First-principles data

LAK on r2SCAN geometries run on amorphous 2:1:2 indium-gallium-zinc oxide, O atom (bonded to 3 In and 1 Zn; 2.74 Å from the defect) at interstitial H (charge -1; as H on metal; nearest metals Zn at 1.6 Å, Ga at 2.9 Å, In at 3.0 Å, Zn at 3.0 Å and In at 3.5 Å) (remark: such values missed their lab check; a learned potential made the glass; usually not the lowest form at this charge) finished: C_Q (e²qQ/h) of ¹⁷O = -2.59 MHz
LAK on r2SCAN geometries run on a-GaZnO (Ga:Zn = 1:1), O atom (neighbours Ga at 1.85 Å (which has 4 O), Ga at 1.89 Å (4 O), Ga at 1.98 Å (3 O); 3.07 Å from the defect) at an O vacancy (charge 0; the missing O was bonded to 1 Ga and 3 Zn; nearest metals Zn at 1.6 Å, Ga at 1.6 Å, Zn at 1.8 Å, Ga at 3.0 Å and Zn at 3.0 Å) (remark: such values missed their lab check; a learned potential made the glass) finished: C_Q (e²qQ/h) of ¹⁷O = 5.18 MHz, η_Q = 0.46
r²SCAN run on a-InZnO (In:Zn = 1:5), O atom (bonded to 1 In and 3 Zn; 2.58 Å from the defect) at an O vacancy holding one H (charge -1; as H on metal; the missing O was bonded to 2 In and 1 Zn; nearest metals In at 1.7 Å, Zn at 1.8 Å, In at 2.6 Å, Zn at 2.8 Å and In at 3.0 Å) (remark: such values missed their lab check; a learned potential made the glass; it may ionize in a larger cell; metals trap two of the electrons, and in HSE06 such forms are almost never as stable as charge +1; the sign means little, as η is near 1) finished: C_Q (e²qQ/h) of ¹⁷O = -3.19 MHz, η_Q = 0.92
r²SCAN run on non-crystalline In2O3, O atom (bonded to 4 In; 3.77 Å from the defect) at two interstitial H from a split H2 (charge 0; as one H on metal and a hydroxyl; the metals nearest to either H are In at 1.7 Å, In at 2.7 Å, In at 2.8 Å, In at 2.9 Å and In at 3.2 Å) (remark: such values missed their lab check; a learned potential made the glass; includes a lasting rearrangement of the glass) finished: C_Q (e²qQ/h) of ¹⁷O = -1.72 MHz, η_Q = 0.57
LAK on r2SCAN geometries run on amorphous 3:2:1 indium-gallium-zinc oxide, O atom (bonded to 3 In and 1 Ga; 3.75 Å from the defect) at interstitial H (charge -1; as H on metal; nearest metals In at 1.8 Å, In at 2.2 Å, Zn at 2.8 Å, In at 3.2 Å and Ga at 3.4 Å) (remark: such values missed their lab check; a learned potential made the glass; usually not the lowest form at this charge) finished: C_Q (e²qQ/h) of ¹⁷O = 3.21 MHz
HSE06 on r2SCAN geometries run on amorphous In-Ga-Zn oxide (In:Ga:Zn = 3:1:1), O atom (bonded to 1 In and 1 Ga; 2.41 Å from the defect) at interstitial H (charge +1; as a hydroxyl; nearest metals In at 2.5 Å, Ga at 2.6 Å, In at 2.7 Å, In at 2.7 Å and In at 2.7 Å) (remark: such values missed their lab check; a learned potential made the glass) finished: C_Q (e²qQ/h) of ¹⁷O = 4.96 MHz
r²SCAN run on amorphous 1:3:2 indium-gallium-zinc oxide, O atom (bonded to 1 In and 2 Ga; 2.81 Å from the defect) at an O vacancy holding one H (charge +1; as H on metal; the missing O was bonded to 3 Ga; nearest metals Ga at 1.8 Å, Ga at 1.8 Å, Ga at 3.3 Å, Ga at 3.4 Å and Ga at 3.4 Å) (remark: such values missed their lab check; a learned potential made the glass) finished: C_Q (e²qQ/h) of ¹⁷O = 5.21 MHz, η_Q = 0.47
LAK on r2SCAN geometries run on a-InGaO (In:Ga = 1:2), O atom (bonded to 1 In and 2 Ga; 2.97 Å from the defect) at an O vacancy (charge +2; the missing O was bonded to 2 In and 1 Ga; nearest metals Ga at 2.1 Å, In at 2.2 Å, In at 2.4 Å, Ga at 2.9 Å and Ga at 3.4 Å) (remark: such values missed their lab check; a learned potential made the glass) finished: C_Q (e²qQ/h) of ¹⁷O = 5.57 MHz
r²SCAN run on amorphous In-Zn oxide (In:Zn = 2:1), O atom (bonded to 3 In and 1 Zn at 1.94 to 2.23 Å), defect-free, quenched sample 5 (remark: such values missed their lab check; a learned potential made the glass) finished: C_Q (e²qQ/h) of ¹⁷O = -1.53 MHz, η_Q = 0.69
HSE06 on r2SCAN geometries run on InGaZnO4 in a low-density amorphous state at 4.75 g/cm³, O atom (bonded to 2 In and 1 Zn; 3.38 Å from the defect) at an O vacancy with one H 4.1 Å away (charge +1; as H on metal; the missing O was bonded to 2 Ga and 1 Zn; the metals nearest to the vacant site are Zn at 2.0 Å, Ga at 2.5 Å, Ga at 3.3 Å, In at 3.6 Å and In at 3.7 Å) (remark: such values missed their lab check; a learned potential made the glass; includes a lasting rearrangement of the glass) finished: C_Q (e²qQ/h) of ¹⁷O = 5.47 MHz
HSE06 on r2SCAN geometries run on a-InGaO (In:Ga = 2:1), O atom (bonded to 2 In and 1 Ga; 2.74 Å from the defect) at an O vacancy with one H 4.4 Å away (charge +1; as H on metal; the missing O was bonded to 1 In and 2 Ga; the metals nearest to the vacant site are Ga at 2.1 Å, Ga at 2.5 Å, In at 2.7 Å, In at 3.1 Å and Ga at 3.2 Å) (remark: such values missed their lab check; a learned potential made the glass) finished: C_Q (e²qQ/h) of ¹⁷O = 5.98 MHz
LAK on r2SCAN geometries run on a-GaZnO (Ga:Zn = 5:1), O atom (bonded to 2 Ga and 1 Zn; 2.76 Å from the defect) at interstitial H (charge -1; as a hydroxyl; nearest metals Ga at 2.4 Å, Ga at 2.5 Å, Ga at 2.6 Å, Ga at 2.6 Å and Ga at 2.9 Å) (remark: such values missed their lab check; a learned potential made the glass; metals trap two of the electrons; includes a lasting rearrangement of the glass) finished: C_Q (e²qQ/h) of ¹⁷O = -3.46 MHz
HSE06 on r2SCAN geometries run on a-GaZnO (Ga:Zn = 1:2), O atom (bonded to 1 Ga and 2 Zn; 3.37 Å from the defect) at an O vacancy holding one H (charge +1; as H on metal; the missing O was bonded to 1 Ga and 3 Zn; nearest metals Ga at 1.9 Å, Zn at 2.0 Å, Zn at 2.5 Å, Zn at 2.6 Å and Zn at 3.5 Å) (remark: such values missed their lab check; a learned potential made the glass) finished: C_Q (e²qQ/h) of ¹⁷O = 5.90 MHz
r²SCAN run on a-InZnO (In:Zn = 1:1), O atom (bonded to 1 In and 2 Zn; 3.49 Å from the defect) at interstitial H (charge -1; as H on metal; nearest metals Zn at 1.7 Å, In at 1.9 Å, Zn at 2.9 Å, Zn at 3.3 Å and Zn at 3.4 Å) (remark: such values missed their lab check; a learned potential made the glass; usually not the lowest form at this charge; includes a lasting rearrangement of the glass) finished: C_Q (e²qQ/h) of ¹⁷O = 5.11 MHz, η_Q = 0.44
LAK on r2SCAN geometries run on amorphous 1:2:1 indium-gallium-zinc oxide, O atom (bonded to 1 In and 2 Ga; 2.88 Å from the defect) at interstitial H (charge -1; as H on metal; nearest metals Ga at 1.6 Å, Zn at 2.2 Å, Zn at 2.6 Å, Ga at 3.1 Å and Ga at 3.2 Å) (remark: such values missed their lab check; a learned potential made the glass; usually not the lowest form at this charge; includes a lasting rearrangement of the glass) finished: C_Q (e²qQ/h) of ¹⁷O = 5.50 MHz
HSE06 on r2SCAN geometries run on amorphous 10:1:1 indium-gallium-zinc oxide, O atom (bonded to 3 In; 3.09 Å from the defect) at an O vacancy holding one H (charge -1; as H on metal; the missing O was bonded to 3 In and 1 Zn; nearest metals In at 2.1 Å, In at 2.1 Å, Zn at 2.2 Å, In at 2.6 Å and Zn at 3.7 Å) (remark: such values missed their lab check; a learned potential made the glass; it may ionize in a larger cell; metals trap two of the electrons, and in HSE06 such forms are almost never as stable as charge +1) finished: C_Q (e²qQ/h) of ¹⁷O = 3.08 MHz